r2SCAN meta-GGA predicts that TbNiGe₃ in Cmmm, no. 65 has a volume per atom of 17.9 A^3/atom.